Calculated properties

With r2SCAN, we obtain for a (11$\bar{2}$0)-oriented surface of Ge$_{9}$C [R3m] (5.8 Å slab) a work function of 4.56 eV.

With r2SCAN, we obtain for a (110)-oriented surface of RuIr$_{4}$ [I4/m] (12.8 Å slab) a work function of 5.00 eV.

Calculations on a (10$\bar{1}$0)-oriented surface of WTi$_{2}$O$_{6}$ [P$\bar{3}$1m] (8.6 Å slab) with r2SCAN yield a work function of 3.21 eV.

Calculations on a (100)-cut slab of Ca$_{2}$Au$_{2}$Zn (slab thickness of about 11 Å, indexed in the ordered cell, Ca atoms nearest the surface replaced with Ba) with LDA yield a work function of 2.51 eV.

Calculations on a (11$\bar{2}$0)-oriented surface of YNi$_{4}$ZnSn$_{2}$ [R$\bar{3}$m] (6.3 Å slab) with HISS yield a work function of 4.39 eV.

With r2SCAN+SOC, we obtain for a (10$\bar{1}$0)-oriented surface of Sr$_{2}$LaTe$_{3}$ [P$\bar{3}$m1] (11.9 Å slab) a work function of 3.23 eV.

With r2SCAN+D3(BJ), we obtain for a sheet of Nb2WS4Se2 [Cm] (1 layer) (remark: doubtful) a work function of 6.06 eV.

With HSE06, we obtain for a (010)-oriented surface of Pd$_{2}$B [Pnnm] (12.7 Å slab) a work function of 4.48 eV.

With r2SCAN+SOC, we obtain for a (10$\bar{1}$0)-oriented surface of TaMoSi [P$\bar{6}$2m] (11.9 Å slab) a work function of 4.48 eV.

Calculations on the (100) surface of TmNi2P2 [I4/mmm] (3.8 Å film) with r2SCAN yield a work function of 3.89 eV.

With HSE06, we obtain for a (100)-cut slab of FePd$_{2}$Cu (~8 Å thick ({110} of the parent tetragonal lattice)) a work function of 4.55 eV.

Calculations on a (100)-cut slab of CaMn$_{2}$NP (slab thickness of about 7 Å, indexed in the ordered cell, Mn atoms nearest the surface replaced with Ni) with PBEsol yield a work function of 4.06 eV.

Calculations on the (100) surface of Fe2TlS2 [I4/mmm] (7.3 Å film) with vdW-DF-cx yield a work function of 4.40 eV.

Calculations on a (001)-oriented surface of NbNi$_{4}$ [Imma] (12.2 Å slab) with r2SCAN yield a work function of 4.77 eV.

Calculations on a (101)-cut slab of W$_{2}$Mo (t$_{film}$ ≈ 12 Å, surface ∥ parent {310}_cubic, outermost W → V) with PBEsol yield a work function of 3.88 eV.

With PBEsol, we obtain for a (010)-oriented surface of Rh$_{2}$B [Pnma] (3.8 Å slab) a work function of 4.90 eV.